First-principles data

r2SCAN+rVV10 and r2SCAN gives monoclinic Bi2ZnO4 (C2/m) a Fröhlich polaron constant α of conduction electrons of 2.28, a polaronic binding energy of a conduction electron of 101 meV, an electron polaron mass of 0.83 m0, an αh of 3.60, a hole-polaron binding energy Eb of 162 meV and a polaron mass for holes of 3.1 m0.